Computed values

- orthorhombic Pt2Cu5Ge (Pbam, no. 55), neutral copper-on-platinum antisite defect, supercell of 32 atoms: OFR2 average DOS within approximately ±0.4 eV of the Fermi level 0.341 states/eV per atom
- monoclinic Ru5Ni2Pt (Cm, no. 8): SOGGA11 average DOS within approximately ±0.4 eV of the Fermi level 1.300 states/eV per atom
- rhombohedral AgSb3 (R-3m, no. 166): r²SCAN+D3(BJ) (remark: doubtful: it includes the strain energy of another functional's geometry) enthalpy of formation 0.1 eV per atom
- orthorhombic ScZr2PdCu2Al3 (Amm2, no. 38), indium incorporated on the palladium sublattice, 1 of 4 replaced: SevenNet-l3i5 (machine-learned potential) ΔE_sub 2.3 eV
- hexagonal Y6NiSi2 (P-62m, no. 189): MACE-MPA-0 (machine-learned potential) arithmetic mean of the Voigt and Reuss shear moduli 22.59 GPa, Hill-averaged Young's modulus 60.28 GPa, stiffness matrix element C11 95.86 GPa, stiffness matrix element C12 47.68 GPa, stiffness matrix element C13 50.22 GPa, stiffness matrix element C33 66.31 GPa
- trigonal TiV3C2P2 (P3m1, no. 156), (11-20) surface plane, 4.6 Å slab: v2-sregTM work function φ 4.5 eV
- L12 TiIr3 (Pm-3m), (111) surface, 8.9 Å film: r²SCAN+rVV10 average DOS within approximately ±0.2 eV of the Fermi level 1.127 states/eV per atom
- triclinic ZnAl2Se3Te (P1, no. 1), copper incorporated on the zinc sublattice, 1 of 5 replaced: PET-OMat-S (machine-learned potential) ΔE_sub 1.2 eV
- cubic VWMoRu (F-43m, no. 216), neutral vacancy on the tungsten sublattice, 32-atom cell, μ_i = μ_i(pure element): mBEEF (remark: doubtful: it includes the strain energy of another functional's geometry) defect formation enthalpy ΔH_f 1.7 eV
- orthorhombic Zr3Ga5 (Cmcm, no. 63), lithium incorporated on the gallium sublattice (site 1 of 3), 1 of 20 replaced: GGA-PBEsol ΔE_sub 0.7 eV
- LiCrBr4, neutral Cr-on-Li antisite in a sheet, 36-atom cell, from the pure elements: r²SCAN+rVV10 (remark: doubtful: it includes the strain energy of another functional's geometry) defect formation enthalpy ΔH_f 1.6 eV
- monoclinic Ta10Nb (C2/m, no. 12): SG4 average DOS within approximately ±0.4 eV of the Fermi level 1.338 states/eV per atom